Calculated properties

We ran DFT (r2SCAN) on gallium aluminum nitride (Ga3AlN4) [No. 215] (biaxially strained by +1.6% in the (001) plane) (remark: without LO-TO splitting) and found that its highest optical phonon frequency at Γ is 701 cm⁻¹.

When OI2 [No. 141] is calculated with DFT (LDA) (remark: doubtful; without LO-TO splitting), the highest optical phonon frequency at Γ is 348 cm⁻¹.

We ran DFT-PBEsol on Mg3ZnS4 [Cmmm] (remark: without LO-TO splitting) and found that its highest optical phonon frequency at Γ is 351 cm⁻¹.

When rubidium niobium oxide (Rb3NbO4) [No. 139] is calculated with DFT (r2SCAN) (remark: without LO-TO splitting), the highest optical phonon frequency at Γ is 782 cm⁻¹.

We ran DFT-PBEsol on In2Ga2NSb3 [No. 156] (using the In2Al2NSb3 cell parameters) (remark: without LO-TO splitting) and found that its highest optical phonon frequency at Γ is 495 cm⁻¹.

When calcium magnesium telluride (CaMgTe2) [No. 166] is calculated with DFT (r2SCAN) (remark: without LO-TO splitting), the highest optical phonon frequency at Γ is 247 cm⁻¹.

When In3Ga5Se5S3 [No. 156] (P = 2 GPa) is calculated with r2SCAN+D3(BJ) (remark: without LO-TO splitting), the highest optical phonon frequency at Γ is 331 cm⁻¹.

When MnP-type palladium monosilicide [No. 62] is calculated with PET-OMAD-S (machine-learned potential) (remark: without LO-TO splitting), the highest optical phonon frequency at Γ is 382 cm⁻¹.

When Cs2VOF5 [No. 107] is calculated with DFT (r2SCAN) (remark: without LO-TO splitting), the highest optical phonon frequency at Γ is 963 cm⁻¹.

When CuPt-type InAlP2 (biaxially strained by -1% in the (0001) plane) is calculated with GFN1-xTB (tight binding) (remark: without LO-TO splitting), the highest optical phonon frequency at Γ is 376 cm⁻¹.

We ran MACE-MPA-0 (machine-learned potential) on Y3Ni2Au intermetallic [No. 123] (remark: without LO-TO splitting) and found that its highest optical phonon frequency at Γ is 147 cm⁻¹.

When V6N [P-31m] (on the lattice of Mn6N) is calculated with DFT-PBEsol (remark: without LO-TO splitting), the highest optical phonon frequency at Γ is 861 cm⁻¹.

We ran PET-MAD-S 1.6 (machine-learned potential) on barium aluminum carbide (BaAl2C2) [No. 164] (remark: without LO-TO splitting) and found that its highest optical phonon frequency at Γ is 574 cm⁻¹.

We ran DFT (r2SCAN) on InGaB2N4 [No. 121] (remark: without LO-TO splitting) and found that its highest optical phonon frequency at Γ is 908 cm⁻¹.

We ran PET-OMat-S (machine-learned potential) on CoPdNi2 intermetallic [No. 160] (biaxially strained by +2.4% in the (0001) plane) (remark: without LO-TO splitting) and found that its highest optical phonon frequency at Γ is 292 cm⁻¹.

When lithium gold indium chloride (Li2AuInCl6) [No. 146] is calculated with DFT (r2SCAN) (remark: without LO-TO splitting), the highest optical phonon frequency at Γ is 277 cm⁻¹.

When dihafnium sulfide [No. 194] (biaxially strained by +2.4% in the (10-10) plane, cell otherwise fixed) is calculated with MACE-MPA-0 (machine-learned potential) (remark: without LO-TO splitting), the highest optical phonon frequency at Γ is 258 cm⁻¹.

We ran DFT-PBEsol on SrAgBi [P-6m2] (remark: without LO-TO splitting) and found that its highest optical phonon frequency at Γ is 148 cm⁻¹.

We ran DFT-PBEsol on Ba2Ca2Sb2O [No. 139] (remark: without LO-TO splitting) and found that its highest optical phonon frequency at Γ is 284 cm⁻¹.

When NiAuSn intermetallic [No. 139] is calculated with DFT (r2SCAN) (remark: without LO-TO splitting), the highest optical phonon frequency at Γ is 199 cm⁻¹.

We ran PET-OMat-S (machine-learned potential) on YSH [No. 194] (biaxially strained by -1% in the (11-20) plane) (remark: without LO-TO splitting) and found that its highest optical phonon frequency at Γ is 1200 cm⁻¹.

When Pb3SnSe3Te [No. 160] (biaxially strained by -1% in the (0001) plane) is calculated with GFN1-xTB (tight binding) (remark: without LO-TO splitting), the highest optical phonon frequency at Γ is 201 cm⁻¹.

When NaBiS2 [I41/amd] is calculated with DFT-PBEsol (remark: without LO-TO splitting), the highest optical phonon frequency at Γ is 227 cm⁻¹.

When Ca2BiBr [R-3m] (+1% uniaxial strain along [0001]) is calculated with hybrid DFT (HSE06) (remark: without LO-TO splitting), the highest optical phonon frequency at Γ is 200 cm⁻¹.

We ran DFT-PBEsol on Ag2RhO2F [P-3m1] (remark: without LO-TO splitting) and found that its highest optical phonon frequency at Γ is 486 cm⁻¹.

When BaGa3In intermetallic [No. 107] (using the BaGa3Al cell parameters) is calculated with PET-OMAD-S (machine-learned potential) (remark: without LO-TO splitting), the highest optical phonon frequency at Γ is 201 cm⁻¹.

When Ta2GaC MAX phase (biaxially strained by +1.2% in the (0001) plane) is calculated with DFT-PBEsol (remark: without LO-TO splitting), the highest optical phonon frequency at Γ is 675 cm⁻¹.

When GeSc2STe3 [R3m] (+1% biaxial strain in the (0001) plane) is calculated with r2SCAN+rVV10 (remark: without LO-TO splitting), the highest optical phonon frequency at Γ is 282 cm⁻¹.

When yttrium fluoroselenide [No. 129] is calculated with DFT (r2SCAN) (remark: without LO-TO splitting), the highest optical phonon frequency at Γ is 315 cm⁻¹.

When Al2CO [P-4m2] is calculated with DFT (r2SCAN) (remark: without LO-TO splitting), the highest optical phonon frequency at Γ is 817 cm⁻¹.

When Zr4CdGa intermetallic [No. 97] (uniaxial strain ∥ [110]: -1%) is calculated with DFT-PBEsol (remark: without LO-TO splitting), the highest optical phonon frequency at Γ is 255 cm⁻¹.

When CdSnGeZnS4 [No. 6] is calculated with DFT (r2SCAN) (remark: without LO-TO splitting), the highest optical phonon frequency at Γ is 330 cm⁻¹.